Computed values

Calculations on Ru at the coincidence interface of Mo(110) with Ru(0001) (one solute atom per 1.05 nm², matched at 15:16 surface cells, rotated by 24.7°, Ru strained by 3% and 0.9%) with r²SCAN (remark: not checked against measurements; an idealized interface, with no sites tried inside the Ru) yield a minimum segregation energy over all sites, relative to a substitutional site in bulk Mo (negative if bound) of -0.40 eV.
With PBEsol, we obtain for Fe at the Σ3 (112)[1-10] symmetric tilt grain boundary of bcc Mo (areal solute density 1/0.73 nm⁻²) (remark: the same calculation in r2SCAN missed its lab check) a minimum segregation energy over all sites, relative to a substitutional site in bulk Mo (negative if bound) of -0.21 eV.
With r2SCAN+rVV10, we obtain for W solute at the Mo(110)∥BLG coincidence-lattice interface (solute substituted into the most open Mo site, one per 1.12 nm², 16:22 surface cells matched, rotation angle 6.2°, graphene strains -0.1% and -2.6%) (remark: not checked against measurements; an idealized interface, with no sites tried inside the graphene) a solute binding energy relative to a substitutional site in bulk Mo, negative if bound of 0.28 eV.
Calculations on interfacial Ru at coincident Mo(110)/Ti(0001) (areal solute density 1/1.05 nm⁻², commensurate 15:14 surface cells, θ = 0.4°, ε(Ti) = 1.4%, -0.6%) with r²SCAN (remark: not checked against measurements; an idealized interface, with no sites tried inside the Ti; the partner has distorted; may depend strongly on the coverage) yield a minimum segregation energy over all sites, relative to a substitutional site in bulk Mo (negative if bound) of -2.52 eV.
With RPBE, we obtain for the Ge atom at the Mo/Ta coincidence interface with Mo(110) ∥ bcc Ta(110) (areal solute density 1/0.63 nm⁻², commensurate 9:8 surface cells, θ = 19.5°, ε(Ta) = 1.1%, 1.1%) (remark: not checked against measurements; an idealized interface, with no sites tried inside the Ta; an atom of the conductor has entered the other material) a minimum segregation energy over all sites, relative to a substitutional site in bulk Mo (negative if bound) of -0.79 eV.
With r²SCAN, we obtain for silver at the coincidence-lattice interface of molybdenum (110) with the (0001) face of β-phase Si3N4 (Γ = 1/1.05 atoms/nm², 15:2 interface supercell, twisted by 19.5°, Si3N4 lattice strained 3.6% and 1.5%) (remark: not checked against measurements; an idealized interface, with no sites tried inside the Si3N4) a minimum segregation energy over all sites, relative to a substitutional site in bulk Mo (negative if bound) of -1.33 eV.
With r²SCAN, we obtain for Y at the coincidence interface of Mo(001) with TiN(001) (substituting on the most open Mo site, one solute atom per 0.79 nm², matched at 8:9 surface cells, rotated by 45°, TiN strained by -0.7% and -0.7%) (remark: not checked against measurements; an idealized interface, with no sites tried inside the TiN) a solute binding energy relative to a substitutional site in bulk Mo, negative if bound of -2.63 eV.